DFT results

1. AgZn₂GaSe₄ (I4̄2m): PET-OMat-S (machine-learned potential) formation energy -0.6 eV per atom
2. Hg₃Be₂S₅ (R3m), uniaxially strained by -2% along [0001]: TASK calculated smallest direct gap 1.111 eV
3. face-centered cubic Co: PBEsol net magnetic moment 1.6 μB per atom [experiment: saturation moment per atom = 1.7 μB (fcc, approximate value)]
4. chalcopyrite MgSiN₂, ε_biax = +2.4% in the (001) plane, all other strains zero: HSE06@PBE calculated band gap 4.8 eV [experiment: unstrained MgSiN2 (Pna21): band gap = 5.6 eV (X-ray emission and absorption)]